Simulation summary

- C₂H₁₀N₂O₈P₂Zn₂ in C2/c: r2SCAN + spin-orbit coupling valence spin splitting 0.00 meV, valence spin splitting coefficient α 0.00 eV Å, conduction spin splitting 0.00 meV, conduction spin splitting coefficient α 0.00 eV Å
- TaVNi in Imma: r2SCAN interband ε2 (0.5 eV) 101, interband ε2 (0.75 eV) 64, interband ε2 (1 eV) 48, interband ε2 (1.25 eV) 44, interband ε2 (1.5 eV) 36, interband ε2 (2 eV) 26
- Ag₃TeS₃Br in R3m: r2SCAN+rVV10 shifted to the HSE06 gap calculated onset above band gap 0.17 eV, onset of direct absorption at 10 per μm 2.72 eV, direct absorption at 589 nm 0.00 per μm, efficiency of an ideal solar cell 0.5 μm thick by direct absorption 14.9 %
- Ba₄Bi₂S in C2/m: r2SCAN+rVV10 electron mass (at 20° from [101]) 0.30 m_e, electron mass (along b) 0.44 m_e, electron mass (at 4° from [10−1]) 0.60 m_e
- Zr₂Ir₃Si in R3̄m: r2SCAN interband ε2 (0.5 eV) 58, interband ε2 (0.75 eV) 48, interband ε2 (1 eV) 40, interband ε2 (1.25 eV) 33, interband ε2 (1.5 eV) 30, interband ε2 (2 eV) 22
- ferric phosphite (Fe₂(HPO₃)₃) in P6₃/m: r2SCAN+U bulk modulus 26 GPa
- Pd8AgGa2 in C2/m: r2SCAN elastic constant (C11) 214 GPa, elastic constant (C12) 142 GPa, elastic constant (C13) 108 GPa, elastic constant (C22) 206 GPa, elastic constant (C23) 142 GPa, elastic constant (C33) 236 GPa
- AuCr₂HS₄ in P6̄m2: r2SCAN mean spins with what they induce (Cr) 3 μB
- Sr₄PtO₆ in R3̄c: GW (G0W0@r2SCAN) calculated least direct gap 4.46 eV, quasiparticle weight at valence top 0.77, quasiparticle weight at conduction bottom 0.78, calculated band gap with spin-orbit coupling 4.41 eV, calculated least direct gap with spin-orbit coupling 4.41 eV
- Ba3Au4Zn2 in C2/m: r2SCAN elastic constant (C46) 1.7 GPa
- La₄MgTe₇ in Cm: r2SCAN r2SCAN gap without the coupling 0.68 eV
- Sr₂MgGa₃Sn₄ in P4̄m2: r2SCAN field gradient Vzz (Sr) -0.09 ×10²¹ V/m², field gradient's asymmetry (Sr) 0.09, quadrupole coupling size (Sr) 0.665 MHz, highest NQR line (Sr) 0.111 MHz, field gradient Vzz (Mg) -0.39 ×10²¹ V/m², field gradient's asymmetry (Mg) 0.00